Simulation summary

ZrNbSi in Ima2 | r2SCAN | electron-phonon coupling constant λ 0.382 | electrons' mean free path at 300 K 5.494 nm
ZrIrCoAl in F-43m, no. 216 | LDA | formation energy -0.7 eV/atom
W$_3$IrPt$_2$ in P4/mmm, no. 123 | PBEsol (remark: without LO-TO splitting) | highest zone-center phonon 189 cm-1
BaPdTe$_2$O$_6$ in C2/c, no. 15 | PBEsol | static dielectric constant 10
BaHgGa2Al in I-4m2 | PET-MAD-S 1.6 (machine-learned potential) | bulk modulus 49 GPa
Ba$_3$PdO$_4$ in I4/mmm, no. 139 | evGW0@r2SCAN | calculated smallest direct gap 3.357 eV
BaCaN$_4$ in C2, no. 5 | MS-PBEl | density of states within about 0.2 eV of the Fermi level 0.481 states/eV per atom
MgZnO2 in P-4m2, +2% biaxial strain in the (001) plane | B3LYP | calculated band gap 3.9 eV [experiment: Mg0.5Zn0.5O (alloy): band gap = 4.5 eV (film, metastable solid solution)]